Simulation summary

When La2O6SnSr [R3] is calculated with QSGW, the calculated band-gap energy is 6.29 eV. We ran r2SCAN on BaCdIn [C2/m] and found that its mean Cd-site bond distance (CN = 4) is 3.098 angstrom. We ran r2SCAN+rVV10 on BrISn [Pnma] (remark: doubtful) and found that its hole eff. mass (directional harmonic avg.) is 0.583 m_0. When Lu6O12Te [R-3] is calculated with optB86b-vdW, the calculated smallest valence-to-conduction band gap at the same k-point is 2.889 eV. We ran HSE06 on PtSe8Sn2V [P3m1] (+0.8% [0001] uniaxial strain) and found that its largest atomic spin magnetic moment is 1.533 μ_B. We ran vdW-DF-C09 on Cu3Au-type Pt3V and found that its bulk modulus K is 286 GPa. When As3GaIn5Sb3 [Pmm2] is calculated with SevenNet-l3i5 (machine-learned potential), the ΔHf is -0.18 eV per atom. We ran PBEsol+DMFT on MgLaNi2Ga2 [P-3m1] and found that its maximum long-time d-shell magnetic moment in the paramagnetic phase is 0.054 μ_B, its largest equal-time local magnetic moment of any d shell is 0.967 μ_B and its m*/m_band is 1.147. When Ag12In3Bi [Im-3m] is calculated with r2SCAN, the atomic volume is 18.9 Å³ per atom. When RbCrSnSe4 [P1] is calculated with r2SCAN, the net magnetization is 0.43 μB/atom. We ran r2SCAN on Ni5Ru4 [I4/mmm] (with the lattice vectors of Fe4Ni5) and found that its ⟨dNN⟩ is 2.483 angstrom and its mean Ru-site bond distance (CN = 12) is 2.517 angstrom. We ran r2SCAN on CsGeSbCl6 [P312] and found that its calculated density is 2.780 g/cm³, its ⟨dNN⟩ is 2.760 angstrom, its unit-cell edge length a is 6.908 angstrom, its lattice constant c is 7.805 angstrom and its mean Cl-site bond distance (CN = 2) is 2.673 angstrom.